DFT results

compound, space group, system, theory, remark, specific surface energy [J m-2]
Zn2SeTe, #122, "(110) slab, thickness t = 10.4 Å", SOGGA, doubtful: it includes the strain energy of another functional's geometry, 0.38
Au4Al, #198, "(001) slab, thickness t = 13.8 Å", HSE, doubtful: it includes the strain energy of another functional's geometry, 1.16
RbKC2, Pnma, "(010) surface, 5.7 Å film", PET-MAD-S 1.6 (machine-learned potential), -, 0.26
SrCaNF, #160, "(11-20) slab, thickness t = 7.2 Å", GGA-PBEsol, -, 1.01